DFT (PBEsol) run on Zn2Pt16Si9 (space group P1), close pair finished: D(E) averaged from about 0.4 eV below to about 0.4 eV above EF = 0.226 states/eV per atom
WC run on Ba2CaAu (space group P4mm) finished: D(E) averaged from about 0.4 eV below to about 0.4 eV above EF = 0.931 states/eV per atom
vdW-DF-C09 run on MgZr4Se8 (space group C2/m), I substituting for Se (site 1 of 3), 1 in 16 finished: D(E) averaged from about 0.4 eV below to about 0.4 eV above EF = 0.412 states/eV per atom
N12 run on CaAg6In6 (space group C2/m), substitutional Cd impurity at the Ag site (Cd_{Ag}) (site 1 of 2), 1 in 12 finished: D(E) averaged from about 0.4 eV below to about 0.4 eV above EF = 0.336 states/eV per atom
MS-PBEl run on BaAuZn2Si (space group I4mm) finished: D(E) averaged from about 0.4 eV below to about 0.4 eV above EF = 0.369 states/eV per atom
HSE06 hybrid DFT run on BaSr3Pd (space group Pm-3m), substitutional Cs impurity at the Ba site (Cs_{Ba}), 1 in 8 finished: D(E) averaged from about 0.4 eV below to about 0.4 eV above EF = 0.735 states/eV per atom
r2SCAN meta-GGA run on Ti2MoAlC2 (space group P63mc), Ga substituting for Al, 1 in 8 finished: D(E) averaged from about 0.4 eV below to about 0.4 eV above EF = 0.339 states/eV per atom
rMS-RPBEl run on Sc3S4 (space group P-1) finished: D(E) averaged from about 0.4 eV below to about 0.4 eV above EF = 0.296 states/eV per atom
HSE06 hybrid DFT run on ZrRh3Ge2 (space group P63/mmc) finished: D(E) averaged from about 0.4 eV below to about 0.4 eV above EF = 0.234 states/eV per atom
HSE06 hybrid DFT run on YNiIn (space group P31m), substitutional Ti impurity at the Y site (Ti_{Y}), 1 in 9 finished: D(E) averaged from about 0.4 eV below to about 0.4 eV above EF = 0.508 states/eV per atom
DFT (PBEsol) run on Ti2CN (space group P3m1), substitutional Mo impurity at the Ti site (Mo_{Ti}) (site 1 of 6), 1 in 24 finished: D(E) averaged from about 0.4 eV below to about 0.4 eV above EF = 0.335 states/eV per atom
LAK run on ScMo2Al4 (space group I4/mmm) finished: D(E) averaged from about 0.4 eV below to about 0.4 eV above EF = 0.434 states/eV per atom